DFT results

fluorite-type ZrH$_2$ by r2SCAN (remark: the lattice has imaginary phonons at 295 K in one or more functionals) -> lattice constant a 4.800 Å
CoCl$_2$* + SiH$_3$* -> CoCl* + SiH$_3$Cl* on Si-terminated CoSi$_2$ (111) by optB88-vdW//rev-vdW-DF2 (remark: this method puts whole depositions too far uphill) -> ΔE of reaction with adsorbates at infinite separation 0.57 eV
wurtzite-type GaN with Sc substituting 50% of the cations in c-axis-oriented columns, variable-cell relaxation to zero stress, Ga$_{24}$Sc$_{24}$N$_{48}$ supercell by HSE06 (remark: the same calculation in r2SCAN+rVV10 missed its lab check) -> ε∞ (E ⊥ c) 5.45, optical dielectric constant along the c-axis 5.57
the gas-phase ion-pair formation e⁻ + BH2(NHMe) → BH2⁻ + NHMe⁺ (rearranged) + e⁻ by CCSD(T)//ωB97X-D3(BJ) (remark: not checked against measurements; a ground state's spin is unsure) -> 0 K thermochemical limit for the reaction 11.55 eV
hafnon (HfSiO$_4$), ($\mathrm{H_{i}}$–$\mathrm{H_{i}}$) defect complex, charge -1, spin 1/2, about C2 symmetry, nucleus: Si with 4 O at 1.63 to 1.64 Å, 2.22 Å from the atom with the most spin, mean of 2 alike by HSE06 (remark: this charge is never the stable one) -> atomic spin population (Voronoi partitioning) 0.005 electrons, PAW-sphere s spin population of the atom -0.001 electrons, p-orbital spin population in the atom's PAW sphere -0.001 electrons, N$_d$↑ − N$_d$↓ in the atom's PAW sphere 0.002 electrons
H_i in a-InGaZnO$_4$ (quench rate 3 K/ps), independent structural model 6 with 168 atoms by HISS + transition-state theory with r2SCAN prefactors (remark: a learned potential made the glass; the activation energy is too high, to judge by measurements) -> log₁₀ D$_q$ (cm² s⁻¹), q = +1, at 100 °C -24.9, log₁₀ D$_q$ (cm² s⁻¹), q = +1, at 200 °C -19.7, log₁₀ D$_q$ (cm² s⁻¹), q = +1, at 300 °C -16.4, log₁₀ D$_q$ (cm² s⁻¹), q = +1, at 400 °C -14.0
polar orthorhombic (Pca21) HfO2 with Al on 6.25% of the cation sites and compensating vacancies on 1.56% of the O sites, (001) film at 0% biaxial strain, one quasi-random Hf30Al2O63 cell, uniform polarization reversal through the tetragonal structure by r2SCAN+rVV10 (remark: not checked against measurements; the tetragonal structure is distorted) -> energy barrier to polarisation reversal, ΔE$_b$ 59.5 meV per formula unit, end-point energy difference of the switching path (final minus initial) at fixed dopant arrangement 38.1 meV per formula unit, half the switched polarization along c 45.0 μC/cm²
Si at the Σ19 (116)[1-10] symmetric tilt grain boundary in bcc Mo, substituting for Mo 1.9 Å from the boundary plane, one solute atom per 0.61 nm² by r2SCAN (remark: this method missed its lab check) -> E$_{seg}$ vs. substitutional solute in bulk Mo (E$_{seg}$ < 0: segregation favored) -0.59 eV
interstitial metal atom, Co, in a-SiN:H with hydrogen concentration of 20 at.%, total charge +1, E$_F$ halfway between the band edges, sample mean over cells with the metal at each cell's lowest-energy site by r2SCAN+rVV10 on r2SCAN geometries (remark: not checked against measurements; the glass is a bond-switching model; the glass settled further in some cells) -> heat of solution relative to bulk Co 1.70 eV, solution energy relative to a free Co atom -3.19 eV
chlorine substituted for aluminum at the coincidence-site-lattice (CSL) interface of Al$_3$Sc(111) and Ti(0001), solute replaces Al, solute–interface distance 3.6 Å, concentration 1 atom per 0.87 nm², surface meshes matched 1:4, azimuthal rotation 0°, epitaxial strains in Ti of -1.6% and -1.6% by r2SCAN (remark: not checked against measurements; an idealized interface, with no sites tried inside the Ti) -> solute binding energy relative to a substitutional site in bulk Al$_3$Sc, negative if bound -0.15 eV
RuAl (Pm-3m), in shear on (112) along [-1-11], other stresses relaxed by RPBE (remark: not checked against measurements; in r2SCAN an instability sets in before the peak) -> shear strain (engineering) at peak stress 22.5 %
OH-terminated α-cristobalite SiO$_2$(101) bearing 4.9 single Si–OH groups per square nanometer, O atom (bonded to O and Si of the surface) of adsorbed atomic O, θ = 0.61 nm⁻² by r2SCAN on r2SCAN+rVV10 geometries (remark: at best metastable, as a reacted form is lower; a bond of the surface opens) -> Bader effective charge of oxygen in the ground state -0.81 e
amorphous In-Ga oxide (In:Ga = 1:2), O atom (bonded to 1 In and 2 Ga; to 2 In and 2 Ga without the defect; 3.88 Å from the defect) at interstitial H (charge +1; as a hydroxyl; nearest metals Ga at 2.5 Å, In at 2.6 Å, In at 2.6 Å, In at 2.9 Å and In at 2.9 Å) by LAK on r2SCAN geometries (remark: such values missed their lab check; a learned potential made the glass; includes a lasting rearrangement of the glass) -> ¹⁷O quadrupole coupling constant (C_Q) 2.92 MHz
gaseous TaCl3(NMe2), name: trichloro(dimethylamido)tantalum by ωB97M-V//ωB97X-D3(BJ) (remark: not checked against measurements; a ground state's spin is unsure; spin-contaminated) -> AEA 1.14 eV, vertical photodetachment energy of the anion 1.76 eV
Cu2O(100) with 5.6 bridging OH per nm² (a model of copper's native oxide), reaction O-H* + MoO2Br2 → O-MoO2Br* + HBr, 1.43 nm² cell, gas at 10 Pa by transition-state theory on rev-vdW-DF2//r2SCAN+rVV10 (remark: this method missed its lab check on sticking probabilities; the path was followed in a higher electronic state) -> log10(k$_{rev}$/s⁻¹) at 250 °C 7.2, log10 of the reactive sticking probability at 250 °C -2.0
cubic BAs (F$\bar{4}$3m), $\mathrm{N_{i}}$, charge -1, defect conc. 1E20 cm-3, w/o free-carrier scattering by HSE06 (partly with r2SCAN force constants) + T-matrix and Boltzmann transport (remark: the same calculation in r2SCAN missed its lab check on dopants that give free carriers; from a small supercell, whose images affect the defect strongly; rough, as an atom is too loosely held to be harmonic; rough, as it relaxed to another structure than r2SCAN's; that move may be an artifact of one k-point; rough, as its distortion may be an artifact of one k-point) -> average phonon-defect relaxation rate 1/τ at 1.5 THz, force-constant change only 0.087 ns⁻¹, average phonon-defect relaxation rate 1/τ at 2 THz, force-constant change only 0.34 ns⁻¹, average phonon-defect relaxation rate 1/τ at 3 THz, force-constant change only 8.5 ns⁻¹, average phonon-defect relaxation rate 1/τ at 4 THz, force-constant change only 50 ns⁻¹, average phonon-defect relaxation rate 1/τ at 6 THz, force-constant change only 43 ns⁻¹, average phonon-defect relaxation rate 1/τ at 8 THz, force-constant change only 29 ns⁻¹
*N(CH$_3$)$_3$ → *CH$_3$N(CH$_2$)CH$_3$ + *H over W(110) by harmonic transition-state theory on optB88-vdW//rev-vdW-DF2 (remark: the same calculation in rev-vdW-DF2 missed its lab check on barriers) -> base-10 logarithm of the forward reaction rate constant in s⁻¹ at 200 °C 7.0, base-10 logarithm of the forward reaction rate constant in s⁻¹ at 300 °C 8.0, base-10 logarithm of the forward reaction rate constant in s⁻¹ at 400 °C 8.6, base-10 logarithm of the per-site reverse rate constant in s⁻¹ at 300 °C and unit coverages 0.9, log10 of the reaction probability per incident gas molecule at 300 °C 0.0
CH$_3$CH(CH$_2$)CH$_3$* on Al-terminated γ-TiAl(110), in-plane cell area 1.37 nm² by rev-vdW-DF2 (remark: the surface itself rearranges) -> Φ at 1.5 adsorbates per nm² 3.89 eV, average Bader charge per adsorbate at a coverage of 1.5 nm⁻² -0.86 e, Φ at 2.2 adsorbates per nm² 4.01 eV, average Bader charge per adsorbate at a coverage of 2.2 nm⁻² -0.82 e, Φ at 2.9 adsorbates per nm² 4.09 eV, average Bader charge per adsorbate at a coverage of 2.9 nm⁻² -0.79 e
splitting of surface-bound HN(CH$_3$)$_2$ into surface-bound N(CH$_3$)$_2$ and one hydrogen adatom on the silicon/titanium-terminated (131) face of C54 TiSi$_2$ (a-axis shortest, c-axis longest) by optB88-vdW//rev-vdW-DF2 (remark: not checked against measurements) -> ΔE of reaction with adsorbates at infinite separation 0.22 eV
GaP (F$\bar{4}$3m), N_P at the (111) intrinsic stacking fault, q = 0 by HSE06 on r2SCAN geometries (VASP) (remark: not checked against measurements) -> E$_{seg}$ at the site nearest the fault plane, negative for binding 0.022 eV, E$_{seg}$ at the most stable site near the fault, negative for binding 0.006 eV
fluorite-type LaH2 (Fm-3m), r2SCAN structure by LAK + Boltzmann transport with a constant mean free path (remark: the same calculation in r2SCAN missed its lab check) -> 295 K Hall concentration (unsigned, from the mean Hall coefficient) 48.6 ×10²² cm⁻³, 295 K Hall mobility per nm of MFP 0.0738 cm²/Vs
the (312) twin boundary in θ-CuAl2 by RPBE (remark: not checked against measurements) -> specific grain boundary energy 0.289 J m⁻²
hydroxylated wurtzite ZnO(0001), with 5.6 bridging OH per nm², Cl atom (bonded to Mo, and to Zn of the surface; Cl-Mo 2.48 Å, Cl-surface Zn 2.42 Å) of intact adsorbed MoO2Cl2, coverage 0.92 per nm² by HSE06 ΔSCF on r2SCAN+rVV10 geometries (remark: its lab check passed, but had no case like this; the slab has an unscreened polarization field; partly dissociated, with a bond stretched by over 18%; the slab's own field lowers the top's lines by roughly 0.2 eV against the substrate's; a bond of the surface opens) -> E$_B$(Cl 2p3/2) (adsorbate-free surface E$_{vac}$ = 0, calibrated to one experimental line) 202.50 eV
Ru (P6$_3$/mmc), hop of a single Ti impurity into an adjacent Ru vacancy, hop length 2.64 Å, hop vector (0.33, 0.67, 0.5) in units of the lattice vectors a, b, c by r2SCAN (remark: not checked against measurements) -> migration barrier 0.70 eV